Simulation summary

Task: estimate the r2SCAN meta-GGA result for RbAgAu2Se2 [C2/m] (on the lattice of CsAgAu2Se2).
Answer: average nearest-neighbor distance 2.670 Å and ⟨d_NN⟩ (Rb site, 18-fold coordination) 4.102 Å

Q: What does DFT (PBEsol) give for hexagonal AuAl6Si2 [P-62m]?
A: The ΔH_f is -0.1 eV atom⁻¹.

Q: What does DFT (PBEsol) give for monoclinic Ta3NbAsN3 [Cm]?
A: The atomic volume is 12 Å3/atom.

Task: estimate the r2SCAN meta-GGA result for orthorhombic Ga2Te3 [Imm2].
Answer: theoretical band-gap energy 0.5 eV
Experimentally, Ga2Te3 (F-43m) has a band gap of 1.1 eV (298 K).

Q: What does MACE-MPA-0 (machine-learned potential) give for monoclinic Sr2As2O2Te2Se [C2/m]?
A: The Hill-averaged shear modulus G_H is 14.94 GPa, the Hill Young's modulus E_H is 38.59 GPa, the highest Γ-point phonon frequency of the simulation cell is 654.6 cm⁻¹, the Hill-averaged Poisson ratio is 0.292, the polycrystalline longitudinal sound velocity is 3.150 km/s and the S-wave velocity of the polycrystalline material is 1.707 km/s.

Task: estimate the DFT (PBEsol) result for Ba2SiS4 [P21/m].
Answer: ε_∞ (isotropic average) 5.079 and mean long-wavelength refractive index 2.254

Task: estimate the r2SCAN meta-GGA result for fluorite-type PtGa2 [Fm-3m].
Answer: DOS within ~0.2 eV of E_F 0.355 states/eV per atom, avg. Fermi velocity v_F 11.31 10⁵ m/s, direction-averaged ω_p 8.492 eV and orientation-averaged ρλ product 8.096 10⁻¹⁶ Ω m²

Task: estimate the HSEsol+SOC result for orthorhombic HfZrTi2Ta4Ge4 [Amm2].
Answer: atomic volume 17 Å3/atom